Simulation summary

a slab model of the cubic HfO2 (111) surface (Fm-3m, free-standing, 3 cation layers) (adsorbate-free, no symmetry breaking allowed) was studied in PBEsol on r2SCAN+rVV10 geometries (remark: not checked against measurements; keeps its phase only while its symmetry is held), where its specific surface energy (mean of both faces) equals 1.05 J/m2, its relative energy ΔE referenced to monoclinic P21/c bulk equals 683.8 meV per cation and its size of the vacuum-level shift from one face to the other equals 0.00 eV. an unsupported ultrathin film of rutile-phase SnO2 (P42/mnm) consisting of 7 cation planes parallel to (001) (clean slab) was studied in r2SCAN on r2SCAN+rVV10 geometries (remark: not checked against measurements), where its specific surface energy (mean of both faces) equals 2.17 J/m2, its excess energy over the rutile-type (P42/mnm) bulk crystal equals 871.2 meV per cation and its size of the vacuum-level shift from one face to the other equals 0.01 eV. a free-standing (-101) slab of monoclinic (P21/c) ZrO2 with 8 cation layers (F substituted for O at 2 F per O, 2 O replaced per 35 Å² on each face) was studied in one-shot HSE06 on r2SCAN+rVV10 orbitals and geometries (remark: not checked against measurements), where its specific surface energy (mean of both faces, relative to the crystal and free HF and H2O at 0 K) equals -0.50 J/m2, its ΔE vs. bulk m-phase (P21/c) and free HF and H2O at 0 K equals -137.4 meV per cation, its total-energy change per oxygen atom of the bare film replaced by 2 F, with uptake of HF and release of H2O (exothermic if negative) equals -2.059 eV and its shift in bulk-based ionization potential from the bare-slab value (averaged over both surfaces) equals 1.88 eV. the IrSi (201) surface in Pnma, no. 62 (outer planes as cut: IrSi/Ir/Si/Si at depths of 0.0/0.2/0.6/0.9 Å, axes: 5.6 × 3.3 × 6.3 Å) was studied in r2SCAN+rVV10//rev-vdW-DF2 (remark: not checked against measurements), where its specific surface energy equals 2.85 J/m2. Within HSE06 on r2SCAN+rVV10 geometries, a free-standing (100) film of 4 cation layers cut from body-centred tetragonal (P42/mnm) GaN (indexed with a = 5.5 Å, b = 5.5 Å, c = 3.2 Å, no adsorbates) (remark: not checked against measurements) is found to have a specific surface energy (mean of both faces) of 1.20 J/m2, an excess energy over wurtzite bulk (P63mc) of 428.4 meV per cation, an energy of the crystal that it was cut from relative to the bulk wurtzite (P63mc) phase of 103.4 meV per cation and a size of the vacuum-level shift from one face to the other of 0.00 eV. Within rev-vdW-DF2, the (110) surface of CoSi in P213 (outer planes as cut: CoSi/Co/Co/CoSi at depths of 0.0/0.7/0.9/1.6 Å) (remark: not checked against measurements) is found to have a specific surface energy (at mid-range chemical potentials) of 2.85 J/m2, a specific surface energy (Si-poor limit) of 2.61 J/m2 and a specific surface energy (Si-rich limit) of 3.10 J/m2. the Mo5Si3 (110) surface in I4/mcm, no. 140 (outer planes as cut: Mo2/Si/Mo2/Si2 at depths of 0.0/0.9/1.0/2.1 Å, axes: 9.7 × 9.7 × 4.9 Å) was studied in optB88-vdW//rev-vdW-DF2 (remark: not checked against measurements), where its specific surface energy (at mid-range chemical potentials) equals 3.14 J/m2. an unsupported (010) nanosheet comprising 5 cationic layers of orthorhombic Pca21-Hf0.5Zr0.5O2 (bare faces, alternately stacked Hf and Zr planes, polar direction parallel to c) was studied in HSE06 on r2SCAN+rVV10 geometries (remark: not checked against measurements), where its specific surface energy (mean of both faces) equals 1.93 J/m2, its relative energy ΔE referenced to monoclinic P21/c bulk equals 705.7 meV per cation, its parent bulk phase energy with the monoclinic (P21/c) bulk set to zero equals 66.5 meV per cation and its size of the vacuum-level shift from one face to the other equals 0.31 eV. a free-standing (10-10) film of 6 cation layers cut from wurtzite (P63mc) AlN (2×1 cell, with 2 HCl taken up on each face per 31 Å² cell) was studied in PBEsol on r2SCAN+rVV10 geometries (remark: not checked against measurements), where its specific surface energy (mean of both faces, relative to the crystal and free HCl at 0 K) equals -0.76 J/m2, its excess energy over bulk wurtzite (space group P63mc) and isolated HCl at 0 K equals -121.2 meV per cation and its reaction energy per HCl taken up by the bare film (negative if exothermic) equals -2.992 eV. Within r2SCAN+rVV10, an unsupported ultrathin film of rutile-phase GeO2 (P42/mnm) consisting of 4 cation planes parallel to (110) (2×1 supercell, 4 H2O adsorbed on each surface per 36 Å² cell) (remark: this method missed its lab check) is found to have a specific surface energy (mean of both faces, relative to the crystal and free H2O at 0 K) of -0.72 J/m2 and a reaction energy per H2O taken up by the bare film (negative if exothermic) of -1.196 eV. Within optB88-vdW//rev-vdW-DF2, the Ni2Si (010) surface in Pnma, no. 62 (axes: 5.0 × 3.7 × 7.0 Å) (remark: not checked against measurements) is found to have a specific surface energy of 2.04 J/m2. Within rev-vdW-DF2, the HfSi (100) surface in Pnma, no. 62 (outer planes as cut: Hf/Si/Si/Hf at depths of 0.0/0.9/1.5/2.4 Å, axes: 6.9 × 3.8 × 5.2 Å) (remark: not checked against measurements) is found to have a specific surface energy of 2.65 J/m2. The (10-12) surface of TaSi2 in P6422 (outer planes as cut: Si/Si2/Si/TaSi at depths of 0.0/0.5/0.9/1.3 Å) was studied in rev-vdW-DF2 (remark: not checked against measurements), where its specific surface energy (at mid-range chemical potentials) equals 2.17 J/m2, its specific surface energy (Si-poor limit) equals 2.26 J/m2 and its specific surface energy (Si-rich limit) equals 2.08 J/m2. Within r2SCAN+rVV10 on rescaled PBEsol geometries, the (3 3 -1) facet of RuAl in Pm-3m, no. 221 (unreconstructed vicinal with (110) terraces, next-to-lowest-energy edge termination in PBEsol with chemical potentials halfway between their limits, least coordinated site 7-coordinate Ru, 0.5 Al missing per repeat compared with bulk and terraces) (remark: not checked against measurements; run without spin, though a magnetic state lies lower) is found to have a specific surface energy (chemical potentials midway between the pure elements' limits) of 3.32 J/m2. Within LDA on r2SCAN+rVV10 geometries, a theta-Al2O3 (100) slab model (space group C2/m, 6 cation layers, no substrate) (Miller indices referred to a 11.8 × 2.9 × 5.6 Å cell, 2×1 surface cell, 2 NH3 adsorbed per 33 Å² cell on each surface) (remark: not checked against measurements) is found to have a specific surface energy (mean of both faces, relative to the crystal and free NH3 at 0 K) of 0.06 J/m2, a 0 K formation energy E_f relative to bulk corundum (R-3c) and NH3(g) of 138.6 meV per cation, an energy of the crystal that it was cut from relative to the bulk α (corundum, R-3c) phase of 127.8 meV per cation and a reaction energy per NH3 taken up by the bare film (negative if exothermic) of -0.864 eV. the ZrSi2 (111) surface in Cmcm, no. 63 (outer planes as cut: Si2/Si/Zr/Zr at depths of 0.0/0.8/0.9/1.7 Å, axes: 3.7 × 14.8 × 3.7 Å) was studied in RPBE//rev-vdW-DF2 (remark: not checked against measurements), where its specific surface energy (at mid-range chemical potentials) equals 1.39 J/m2. a free-standing brookite TiO2(100) slab with 6 cation layers (hkl in the 9.2 × 5.4 × 5.1 Å cell setting, 1 HCl/28 Å² adsorbed on each face) was studied in one-shot HSE06 on r2SCAN+rVV10 orbitals and geometries (remark: not checked against measurements), where its specific surface energy (mean of both faces, relative to the crystal and free HCl at 0 K) equals 0.36 J/m2 and its reaction energy per HCl taken up by the bare film (negative if exothermic) equals -1.064 eV. Within RPBE//rev-vdW-DF2, the (103) surface of NbAl3 in I4/mmm (outer planes as cut: Al/Al/Nb/Al at depths of 0.0/0.6/1.2/1.7 Å, axes: 3.8 × 3.8 × 8.6 Å) (remark: not checked against measurements) is found to have a specific surface energy (at mid-range chemical potentials) of 1.88 J/m2. Within rev-vdW-DF2, the CuAl (100) surface in C2/m, no. 12 (outer planes as cut: Cu/Cu/Al/Al at depths of 0.0/0.2/1.0/1.3 Å, axes: 12.1 × 4.1 × 6.9 Å) (remark: not checked against measurements) is found to have a specific surface energy (at mid-range chemical potentials) of 2.03 J/m2, a specific surface energy (Al-poor limit) of 1.98 J/m2 and a specific surface energy (Al-rich limit) of 2.09 J/m2. Within r2SCAN+rVV10 on rescaled PBEsol geometries, the Rh (331) surface in Fm-3m, no. 225 (stepped surface with (111) terraces, unreconstructed) (remark: not checked against measurements) is found to have a specific surface energy of 2.96 J/m2. Within optB88-vdW//rev-vdW-DF2, the Al3Ta (101) surface in I4/mmm, no. 139 (outer planes as cut: Al/Al/Ta/Al at depths of 0.0/0.9/1.8/2.6 Å, axes: 3.8 × 3.8 × 8.6 Å) (remark: not checked against measurements) is found to have a specific surface energy (at mid-range chemical potentials) of 1.84 J/m2. The (201) surface of TiSi in Pnma (outer planes as cut: TiSi/Si/Si/TiSi at depths of 0.0/0.6/0.9/1.5 Å, axes: 6.5 × 3.6 × 5.0 Å) was studied in r2SCAN+rVV10//rev-vdW-DF2 (remark: not checked against measurements), where its specific surface energy (at mid-range chemical potentials) equals 2.92 J/m2. a wurtzite ZnO (10-10) slab model (space group P63mc, 6 cation layers, no substrate) (uncapped, lattice free to relax in plane, pre-relaxation areas) was studied in r2SCAN on r2SCAN+rVV10 geometries (remark: not checked against measurements), where its specific surface energy (mean of both faces) equals 1.10 J/m2, its excess energy over wurtzite bulk (P63mc) equals 191.8 meV per cation and its size of the vacuum-level shift from one face to the other equals 0.00 eV. Within optB88-vdW//rev-vdW-DF2, the CoSi2 (221) surface in Fm-3m, no. 225 (outer planes as cut: Si2/Co/Si2/Co at depths of 0.0/0.4/0.9/1.3 Å) (remark: not checked against measurements) is found to have a specific surface energy (at mid-range chemical potentials) of 1.79 J/m2. The (332) surface of Al3Sc (L12 structure, unreconstructed, vicinal to (111), lowest-energy edge termination in PBEsol at midway chemical potentials, whose least coordinated atom is Al with 7 neighbours, with 0.33 fewer Sc atoms per period than the crystal and its terraces would have) was studied in RPBE on rescaled PBEsol geometries (remark: not checked against measurements), where its specific surface energy (chemical potentials midway between the pure elements' limits) equals 1.23 J/m2. Within rev-vdW-DF2, the Ni2Al3 (11-21) surface in P-3m1, no. 164 (outer planes as cut: Ni/Al/Al/Ni at depths of 0.0/0.4/0.9/1.3 Å, axes: 4.0 × 4.0 × 4.9 Å) (remark: not checked against measurements) is found to have a specific surface energy (at mid-range chemical potentials) of 2.26 J/m2, a specific surface energy (Al-poor limit) of 2.22 J/m2 and a specific surface energy (Al-rich limit) of 2.31 J/m2. Within RPBE//rev-vdW-DF2, the PdAl (110) surface in P2_13, no. 198 (outer planes as cut: AlPd/Pd/Pd/AlPd at depths of 0.0/0.7/1.0/1.7 Å) (remark: not checked against measurements) is found to have a specific surface energy (at mid-range chemical potentials) of 1.53 J/m2.